First-principles data

Crystal & Space group & Case & Method & Remark & Result \\
\hline
Ba2O6YZr & C2/m & under biaxial strain of +1.5% in the (010) plane & OFR2 & - & electronic DOS in a window of about ±0.2 eV centered on the Fermi energy 1.004 states/eV per atom \\
CoNb7 & Pm-3 & - & MS2 & - & electronic DOS in a window of about ±0.2 eV centered on the Fermi energy 1.128 states/eV per atom \\
IrPd3Y2 & R-3m & - & LDA & - & electronic DOS in a window of about ±0.2 eV centered on the Fermi energy 0.776 states/eV per atom \\
Au3Ga4Sr2Zn & P-4m2 & - & LDA & - & electronic DOS in a window of about ±0.2 eV centered on the Fermi energy 0.444 states/eV per atom \\
InMg5 & Amm2 & - & HSEsol & - & electronic DOS in a window of about ±0.2 eV centered on the Fermi energy 0.359 states/eV per atom \\
Ag3CuLaSi2 & Amm2 & - & OFR2 & - & electronic DOS in a window of about ±0.2 eV centered on the Fermi energy 0.339 states/eV per atom \\
Hf2IrMn3Ti2 & Pmmm & under biaxial strain of -0.8% in the (100) plane & r²SCAN & doubtful & electronic DOS in a window of about ±0.2 eV centered on the Fermi energy 0.621 states/eV per atom; spin polarisation near the Fermi level -68.24 %; largest on-site spin moment 1.044 Bohr magnetons \\
Al5Pd2Pt & I4/mmm & - & optPBE-vdW & - & electronic DOS in a window of about ±0.2 eV centered on the Fermi energy 0.234 states/eV per atom; G_VRH 48.15 GPa; E_Hill 128.3 GPa; c11 200.9 GPa; c12 101.4 GPa; c13 102.9 GPa \\
Mo5Ni2Ru3 & Cm & external pressure of 10 GPa & BLYP & - & electronic DOS in a window of about ±0.2 eV centered on the Fermi energy 0.919 states/eV per atom \\
CoGa5U & P4/mmm & - & HSE06 & - & electronic DOS in a window of about ±0.2 eV centered on the Fermi energy 0.298 states/eV per atom \\
Ag3V & Pm-3m & - & PBEsol & - & electronic DOS in a window of about ±0.2 eV centered on the Fermi energy 0.707 states/eV per atom; average v_F 3.557 10⁵ m/s; spin polarisation near the Fermi level 30.94 %; largest on-site spin moment 2.467 Bohr magnetons \\
Se2Ti & R3m & external pressure of 0.5 GPa & vdW-DF-cx & - & electronic DOS in a window of about ±0.2 eV centered on the Fermi energy 0.641 states/eV per atom; average v_F 1.762 10⁵ m/s \\
η2-AlCu & C2/m & under biaxial strain of +1.5% in the (001) plane & r²SCAN & - & electronic DOS in a window of about ±0.2 eV centered on the Fermi energy 0.197 states/eV per atom; strain energy per atom 4.279 meV atom⁻¹; average in-plane stress (σ_xx + σ_yy)/2 (tensile > 0) 3.501 GPa \\
Co2Ga2Yb & I4/mmm & under biaxial strain of -1% in the (001) plane & mBEEF & - & electronic DOS in a window of about ±0.2 eV centered on the Fermi energy 0.490 states/eV per atom; strain energy per atom 2.711 meV atom⁻¹; average in-plane stress (σ_xx + σ_yy)/2 (tensile > 0) -1.894 GPa \\
Ba2AgAuIn & Imm2 & +2.4% uniaxial strain along [010] & LDA & - & electronic DOS in a window of about ±0.2 eV centered on the Fermi energy 0.691 states/eV per atom \\
TlY3 & Pm-3m & - & r²SCAN & - & electronic DOS in a window of about ±0.2 eV centered on the Fermi energy 1.499 states/eV per atom; average v_F 2.319 10⁵ m/s; G_VRH 23.47 GPa; E_Hill 60.74 GPa; c11 74.95 GPa; c12 36.15 GPa \\
Cr2N4TiV & Pmm2 & - & PBEsol & doubtful & electronic DOS in a window of about ±0.2 eV centered on the Fermi energy 0.446 states/eV per atom; spin polarisation near the Fermi level -45.54 %; largest on-site spin moment 2.174 Bohr magnetons \\
Hf2Se3Te3V & P3m1 & in the Hf2TaSe3Te3 lattice & rev-vdW-DF2 & - & electronic DOS in a window of about ±0.2 eV centered on the Fermi energy 0.446 states/eV per atom; spin polarisation near the Fermi level 54.24 %; largest on-site spin moment 1.342 Bohr magnetons \\
AlCLu & Cmcm & - & r²SCAN & - & electronic DOS in a window of about ±0.2 eV centered on the Fermi energy 0.109 states/eV per atom \\
YPd2Al & P63/mmc & +2% biaxial strain in the (0001) plane & HSE06 & - & electronic DOS in a window of about ±0.2 eV centered on the Fermi energy 0.479 states/eV per atom; average in-plane stress (σ_xx + σ_yy)/2 (tensile > 0) 3.485 GPa \\
B2 VRu & Pm-3m & - & rev-vdW-DF2 & - & electronic DOS in a window of about ±0.2 eV centered on the Fermi energy 1.692 states/eV per atom; average v_F 2.996 10⁵ m/s; G_VRH 82.14 GPa; E_Hill 223.3 GPa; c11 342.9 GPa; c12 225.4 GPa \\
Ti3SSe2Te3 & P3m1 & on the lattice of Hf3SSe2Te3 & rev-vdW-DF2 & - & electronic DOS in a window of about ±0.2 eV centered on the Fermi energy 0.483 states/eV per atom \\
Al4BN4P & R3m & - & PBEsol & - & electronic DOS in a window of about ±0.2 eV centered on the Fermi energy 0.168 states/eV per atom \\
Ca6Mg2N & Fm-3m & - & HSE06 & - & electronic DOS in a window of about ±0.2 eV centered on the Fermi energy 0.670 states/eV per atom \\